DFT results

[r2SCAN] InGaZnO4 in a low-density amorphous state at 4.75 g/cm³, Zn atom (bonded to 4 O; 3.35 Å from the defect) at interstitial H (charge -1; as H on metal; nearest metals Ga at 1.6 Å, Ga at 2.0 Å, Ga at 2.8 Å, Zn at 3.3 Å and In at 3.4 Å) (remark: not checked against measurements; a learned potential made the glass; usually not the lowest form at this charge; without the cell's charged background, about 0.2 eV higher per unit of positive charge; with the core hole its sign may differ): initial-state Zn 1s core-level binding energy shift relative to the Zn average in the defect-free film = -0.34 eV, Zn 1s binding energy shift in the initial-state approximation, relative to the same atom without the defect = -0.27 eV
[r2SCAN] amorphous mixed oxide of indium, gallium and zinc in the atomic proportions 1:1:2, Zn atom (bonded to 3 O; to 4 O without the defect; 1.69 Å from the defect) at an O vacancy (charge 0; the missing O was bonded to 2 In and 2 Zn; nearest metals Zn at 1.7 Å, In at 2.0 Å, In at 2.1 Å, Zn at 2.4 Å and In at 3.2 Å) (remark: such values missed their lab check; a learned potential made the glass): C_Q(⁶⁷Zn) = 25.2 MHz, asymmetry parameter of the nuclear quadrupole interaction = 0.69